First-principles data

| crystal | case | theory | remark | formation energy E_f at the most favorable site for OH with two neighboring trapped electrons at charge -1 [eV] |
|---|---|---|---|---|
| interstitial H in amorphous Sn-Zn-O with an Sn/Zn atomic ratio of 1/2 | 154-atom sample no. 5, Fermi level at the conduction band minimum, against ½H2 | HSE06 (relaxed in HSE06) | a learned potential made the glass; not checked against measurements; includes a lasting rearrangement of the glass | -0.92 |